With HSE06@PBE, we obtain for ZrS2 in P21/c a calculated smallest direct gap of 1.921 eV.